Computed values

In3NAsSb in Cm, (010) surface, 4.1 Å film | DFT-PBEsol | CBM depth below vacuum: 3.6 eV
ScNbO<sub>4</sub> (110) surface in C2/m, 7.4 Å film | HISS+SOC | CBM depth below vacuum: 2.6 eV
CaTlSCl in R3m, 2D slab, 1 layer | TASK (remark: doubtful) | CBM depth below vacuum: 3.1 eV
Au<sub>2</sub>BrI in P4<sub>2</sub>cm, 2D slab, 1 layer | HISS (remark: doubtful) | CBM depth below vacuum: 2.6 eV
InGa4PSb4 in R3m, (11-20) surface, 8.6 Å film | v2-sregTM | CBM depth below vacuum: 4.0 eV
Ba<sub>2</sub>GeO<sub>4</sub> (001) surface in I4/mmm, 19.4 Å film | DFT-PBEsol | CBM depth below vacuum: 0.9 eV
AgInSe<sub>2</sub> (11-20) surface in R-3m, 3.9 Å film | DFT-r2SCAN | CBM depth below vacuum: 3.5 eV
Ba<sub>2</sub>SiO<sub>4</sub> (010) surface in P2<sub>1</sub>/m, 8.5 Å film | DFT-HSE06 | CBM depth below vacuum: 1.6 eV